Computed values

triclinic ordered Hf0.75Ti0.25O2 (P-1), neutral Va_Ti center, titanium-rich environment by r2SCAN -> formation energy 13.56 eV